DFT results

Formula & Symmetry & Case & Functional & Remark & Result & expt. \\
\hline
Pb2CoNbO6 & Fm-3m & - & HSE06 & - & volume 11.9 Å³/atom & - \\
HfNb2Si2C5 & R3m & -1.5% biaxial strain in the (0001) plane & PBEsol & - & volume 12.6 Å³/atom & - \\
CuMoO4-III & P-1 & -1% biaxial strain in the (001) plane & AM05 & - & magnetic moment 0.00 μB/atom & - \\
GeCl3 & R-3 & at 2 GPa & rev-vdW-DF2 & - & volume 25.8 Å³/atom & - \\
monoclinic LiMgSc₈Cd₂Zn₄ & #10 & - & PET-OMat-S (machine-learned potential) & - & shear modulus (Hill average) 29.64 GPa; Young's modulus (Hill average) 76.47 GPa; Poisson's ratio (Hill average) 0.290; longitudinal speed of sound in a polycrystal 4.743 km/s; transverse speed of sound in a polycrystal 2.579 km/s; elastic Debye temperature 313.3 K & - \\
monoclinic YWN₃ & #15 & at p = 5 GPa & r2SCAN & - & volume 14.0 Å³/atom & - \\
tetragonal NbSe & #129 & - & HSE06 & doubtful: it includes the strain energy of another functional's geometry & formation energy -0.66 eV/atom & - \\
MgCd2Te3 & C2 & +1.5% shear strain between [100] and [010] & HISS+SOC & - & electron effective mass 0.12 m_e & - \\
ThSi2-type YSi2 & I41/amd & - & HSE06 & - & computed band gap 0.00 eV & YSi2 (phase not stated): band gap = 0 eV (metallic, no gap) \\
Ni2Cu4In7Sn & Pm & - & AM05 & doubtful: it includes the strain energy of another functional's geometry & formation energy 0.09 eV/atom & - \\
trigonal Ti₂SnPtS₈ & #156 & under biaxial strain of -0.8% in the (0001) plane & rev-vdW-DF2 & - & energy relative to the unstrained cell 1.380 meV/atom; mean in-plane stress, positive in tension -1.370 GPa & - \\
monoclinic La₂CoAg & #11 & - & PET-OMat-S (machine-learned potential) & doubtful: it relaxed to a cell whose proportions differ from the given one's by over 8% & shear modulus (Hill average) 8.64 GPa; Young's modulus (Hill average) 24.38 GPa; Poisson's ratio (Hill average) 0.411; longitudinal speed of sound in a polycrystal 2.824 km/s; transverse speed of sound in a polycrystal 1.099 km/s; elastic Debye temperature 125.5 K & - \\
orthorhombic Pt₂NiZn & #47 & collinear AFM, moments changing sign from one (010) plane to the next & PBEsol & - & density of states within about 0.4 eV of the Fermi level 1.105 states/eV per atom; largest spin moment on one atom 0.608 μB; energy relative to the ferromagnetic start 9.21 meV per Ni atom & - \\
rhombohedral PbSnO₃ & #148 & - & MACE-MPA-0 (machine-learned potential) & doubtful: it relaxed to a cell whose proportions differ from the given one's by over 8% & shear modulus (Hill average) 12.61 GPa; Young's modulus (Hill average) 33.09 GPa; elastic constant C11 119.0 GPa; elastic constant C12 47.02 GPa; elastic constant C13 9.97 GPa; elastic constant C33 16.21 GPa & - \\
SrBi2PbO6 & R3 & on the lattice of SrBi2TiO6 & AM05 & doubtful & electron effective mass 3.12 m_e & - \\
trigonal NaBaVF₆ & #149 & biaxially strained by +1% in the (0001) plane, cell otherwise fixed & r2SCAN & - & largest spin moment on one atom 1.859 μB; energy relative to the unstrained cell 0.627 meV/atom; mean in-plane stress, positive in tension 1.154 GPa & - \\
WC-type VC & - & - & PBEsol & - & bulk modulus 290 GPa & - \\
rhombohedral KGdTe₂ & #166 & - & r2SCAN & - & bulk modulus 29 GPa & - \\
orthorhombic ordered Ge₀.₅Si₀.₅O₂ & #65 & - & HSE12s & - & computed band gap 5.82 eV & - \\
orthorhombic Ba₃Ga₂Ge₂ & #71 & - & PBEsol & - & elastic Debye temperature 215.2 K & - \\
orthorhombic Pb₂CdSnTe₄ & #66 & uniaxial strain ∥ [100]: -1.6% & PET-OMat-S (machine-learned potential) & - & energy relative to the unstrained cell 1.075 meV/atom; uniaxial stress, positive in tension -0.645 GPa & - \\
PbNi2Cl6 & P-31m & - & DD-RSH-CAM & - & magnetic moment 0.44 μB/atom & - \\
V2Zr2S5Se3 & Pm & - & rev-vdW-DF2 & - & mean distance from the Zr site to its 6 nearest neighbours 2.590 Å & - \\
tetragonal BaLaTi₂N₅ & #123 & uniaxial strain ∥ [001]: +0.5% & PBEsol & - & reflectance at 589 nm 28.63 %; refractive index at 589 nm 2.937; extinction coefficient at 589 nm 0.981; refractive index at 193 nm 2.016; extinction coefficient at 193 nm 1.217 & - \\